Computed values

formula  space group  functional  remark  energy of formation [eV per atom]
Nb₃CN₂  P6̄2m  RPA@r2SCAN  -  -0.92
HfTi₂Fe₃Al₆  Imm2  AM05  -  -0.37
CdTlN3O6  R3  DFT-PBEsol  -  -0.52
Si₅Ge₃  P1  MS-PBEl  doubtful: it includes the strain energy of another functional's geometry  0.20